Computed values

Formula & Space group & Case & Method & Remark & Result \\
\hline
c-Si & - & Al–vacancy pair (Al$_\text{Si}$–V$_\text{Si}$), charge -1, spin 1, about D3d symmetry, nucleus: Si with 4 Si at 2.35 to 2.36 Å, 3.96 Å from the atom with the most spin, mean of 12 alike & PBEsol on HSE06 geometries & the ground state is unsure & Voronoi atomic spin population ρ 0.020 electrons \\
4H-SiC & P63mc & Zn on Si's site, 4H polytype, charge 0, spin 1, on the hexagonal site of Si, about Cs symmetry, nucleus: Si with 4 C at 1.87 to 1.90 Å, 3.71 Å from the atom with the most spin, mean of 2 alike & HSE & - & Voronoi atomic spin population ρ 0.009 electrons; PAW-sphere s spin population of the atom -0.003 electrons; atomic d spin population ρ$_{d}$ (PAW sphere) 0.010 electrons \\
baddeleyite-type HfO$_{2}$ & - & La-vacancy pair (La$_\text{Hf}$–V$_\text{O}$), charge +2, spin 1/2, on the O site with 3 Hf at a mean 2.08 Å, about C1 symmetry, nucleus: Hf with 7 O at 2.03 to 2.59 Å, 2.59 Å from the atom with the most spin & PBEsol on HSE06 geometries & - & Voronoi atomic spin population ρ -0.003 electrons \\